DFT results

crystal  symmetry  case  theory  result
zinc-blende HgSe  -  holes  HSE06 with spin–orbit coupling  (PF/τ)_max (300 K, abs(S) ≥ 100 μV/K) 5.2 ×10¹⁰ W/(m K² s); (PF/τ)_max (600 K, abs(S) ≥ 100 μV/K) 21 ×10¹⁰ W/(m K² s)
SrIr$_2$P$_2$  #154  holes  HSE06 with spin–orbit coupling  thermopower S with 1e+18 carriers/cm³ at 300 K 602 μV K⁻¹; thermopower S with 1e+19 carriers/cm³ at 300 K 405 μV K⁻¹; thermopower S with 1e+20 carriers/cm³ at 300 K 216 μV K⁻¹; thermopower S with 1e+21 carriers/cm³ at 300 K 70 μV K⁻¹
La2ZnTiO6  P21/c  holes  r²SCAN with spin–orbit coupling  max. power factor/τ (T = 300 K) 19 ×10¹⁰ W/(m K² s); max. power factor/τ (T = 600 K) 45 ×10¹⁰ W/(m K² s); max. power factor/τ (T = 900 K) 56 ×10¹⁰ W/(m K² s)
Ca$_3$Ga$_2$O$_6$  #139  -  DFT-r2SCAN  atomic volume 12.2 Å³/atom